| Formula | Symmetry | Case | Functional | ²⁷Al C<sub>Q</sub> [MHz] | ∫(ρ↑ − ρ↓) dV over the atom's Voronoi cell [electrons] |
|---|---|---|---|---|---|
| α-Al<sub>2</sub>O<sub>3</sub> | - | defect pair of a C-for-O substitution and a C-for-O substitution, charge +1, spin 1/2, about C1 symmetry, nucleus: Al with 3 O at 1.74 to 1.80 Å and 2 C at 2.02 to 2.06 Å, 2.02 Å from the atom with the most spin | DD-PBE0 on HSE06 geometries | -10.0 | 0.015 |
| wurtzite AlN | P63mc | Be on Al's site next to Y on Al's site, charge 0, spin 1/2, about C1 symmetry, nucleus: Al with 4 N at 1.88 to 1.90 Å, 4.37 Å from the atom with the most spin | r2SCAN on HSE06 geometries | -1.49 | 0.015 |